Computed values

[GGA-PBE] K2NaScF6 [No. 123], under biaxial strain of -0.8% in the (110) plane: E_strained − E_unstrained = 0.939 meV per atom, average in-plane stress (σxx + σyy)/2 (tensile > 0) = -0.814 GPa
[CHGNet 0.3.0 (machine-learned potential)] GeS, sheet, +1% biaxial strain in its plane: E_strained − E_unstrained = 0.638 meV per atom, average in-plane stress (tensile positive) = 0.218 N/m
[SevenNet-0 (machine-learned potential)] HfCo2PdSi4 [Pm], -1.5% biaxial strain in the (010) plane: E_strained − E_unstrained = 2.335 meV per atom, average in-plane stress (σxx + σyy)/2 (tensile > 0) = -1.740 GPa
[PET-OMat-S+D3(BJ) (machine-learned potential)] GaAl6As6Sb [No. 160], under biaxial strain of -1.5% in the (0001) plane: E_strained − E_unstrained = 4.984 meV per atom, average in-plane stress (σxx + σyy)/2 (tensile > 0) = -2.279 GPa
[MACE-MPA-0+D3(BJ) (machine-learned potential)] BaPbHfZrO6 [Pmmm], -2% uniaxial strain along [010]: E_strained − E_unstrained = 3.958 meV per atom, uniaxial stress (tension positive) = -4.327 GPa
[SevenNet-l3i5+D3(BJ) (machine-learned potential)] Se5Te [No. 5], under biaxial strain of +1.5% in the (010) plane: E_strained − E_unstrained = 1.691 meV per atom, average in-plane stress (σxx + σyy)/2 (tensile > 0) = 0.676 GPa
[GGA-PBE] HgSiNP [No. 156], ε_[11-20] = +0.75%, uniaxial: E_strained − E_unstrained = 0.323 meV per atom, uniaxial stress (tension positive) = 0.858 GPa
[PET-OMat-S (machine-learned potential)] ordered In0.2Ga0.8N [No. 160], under biaxial strain of -1.5% in the (0001) plane: E_strained − E_unstrained = 6.335 meV per atom, average in-plane stress (σxx + σyy)/2 (tensile > 0) = -5.498 GPa